{"formula": "V_O centre in the near-interface region of the SiO2/4H-SiC(1-100) system", "case": "at a depth of 0.4 Å in amorphous SiO2 from interface 1, 2-fold coordinated by Si", "xc": "TASK", "remark": "one site in one model; its rebonding leaves an atom further out short of a bond; involves a charge that breaks a bond of the interface's own; the same calculation in HSE06 missed its lab check", "E_t − E_v (0/-1), 4H-SiC [eV]": 2.42}